Calculated properties

Crystal  Case  Method  d_min(Pd–S), q = +4 [Å]  d_min(Pd–S), q = +2 [Å]  d_min(Pd–S), q = +1 [Å]  d_min(Pd–S), q = 0 [Å]  d_min(Pd–S), q = -2 [Å]
stibnite (antimony sulfide)  interstitial Pd (Pdᵢ)  DD-RSH-CAM  2.43  2.37  2.28  2.21  2.44